Formula & Space group & Case & Functional & Cell volume per atom [Å³/atom] \\
\hline
LaYV2O8 & I-4m2 & at 12 GPa & DFT-PBEsol & 13.0 \\
cubic Rh$_2$ZnAl intermetallic & Fm-3m, #225 & - & DFT (LDA) & 12.8 \\